First-principles data

Q: What does rev-vdW-DF2 give for BHF* dissociation to BF* + H* at the (211) surface of rhodium (remark: the saddle is mainly another motion than the bond's breaking)?
A: The d(B–H) at the transition state for the bond being cleaved is 1.23 Å, the transition-state imaginary-mode wavenumber with immobile slab atoms, sign dropped is 166 cm⁻¹, the net atomic Bader charges summed over the adsorbate in the transition state is 0.05 e and the ZPE correction to the forward barrier is -0.02 eV.